Computed values

At the r2SCANh, of the electrons alone, at long wavelengths level, MgCdZn2S4 (space group Pc) shows a Δn of 0.021 and an index of refraction (n) of 2.174.